Calculated properties

1. NaNiZr2F11 (C2/m): r²SCAN+U ρ_calc 3.72 g/cm^3
2. Fe4CoRh3 (P4/mmm): r2SCAN meta-GGA enthalpy of formation -0.22 eV/atom
3. tetragonal Pr2NiO4 (I4/mmm): r²SCAN+U occupation n_5d per Pr atom 1.3, band center ε_5d − E_VBM of occupied Pr states -3.70 eV, occupation n_3d per Ni atom 8.2, band center ε_3d − E_VBM of occupied Ni states -2.90 eV, occupation n_2p per O atom 5.0, band center ε_2p − E_VBM of occupied O states -3.25 eV
4. Ti3Rh4Ga (Pmma): r2SCAN meta-GGA cell volume per atom 14.4 Å³/atom
5. Y6Bi3Sb2Te (C2/m): r²SCAN+rVV10 absorptive part of the interband relative permittivity at 3 eV 12, absorptive part of the interband relative permittivity at 5 eV 9.7
6. FePt4CuGa2 (P4/mmm): r2SCAN meta-GGA bandgap calculated with spin–orbit coupling (SOC) 0.00 eV
7. G-phase Hf6Co16Si7: r2SCAN meta-GGA shortest Co–Si bond length 2.31 angstrom, shortest Hf–Co bond length 2.74 angstrom
8. Ca2Pd2Sn (C2/c): r2SCAN meta-GGA elastic tensor component C46 1.6 GPa
9. Tl3AgS2 (C2/m): HSE06 hybrid DFT computed smallest direct gap 1.62 eV, bandgap calculated with spin–orbit coupling (SOC) 1.12 eV, computed smallest same-k valence-to-conduction gap with SOC 1.51 eV
10. BaGeSi (P213): r2SCAN meta-GGA density of states effective mass for electrons 2.1 m₀, N_c at 300 K 7.8e+19 cm^-3, splitting between the lowest and second-lowest conduction bands 0.40 eV, effective hole mass 0.24 m₀, hole DOS mass m_dh 0.79 m₀, N_v at 300 K 1.7e+19 cm^-3
11. SrCu2AgSb2 (P-3m1): r2SCAN meta-GGA absorptive part of the interband relative permittivity at 3 eV 14, absorptive part of the interband relative permittivity at 5 eV 7.5
12. BaAcPd2P2 (P-3m1): r2SCAN meta-GGA small-sphere absorption in water over the 400–700 nm range 18 μm²/μm³, small-sphere absorption in water over the 700–1350 nm range 8.7 μm²/μm³